We ran r²SCAN on BaSc3HfGeN3 (Cmcm) and found that its calculated energy band gap is 0.0 eV. We ran HSEsol on Ca2HfO4 (Pbam) and found that its calculated energy band gap is 5.4 eV. When a neutral nickel vacancy defect (Vac_{Ni}) in β-NiC2O4 is calculated with r2SCAN+U, the net magnetic moment of the vacancy supercell relative to the pristine supercell is 2 Bohr magnetons. We ran BEEF-vdW on Sr3LaAl8 (Pmma) and found that its magnetic moment is 0.0 μ_B/atom.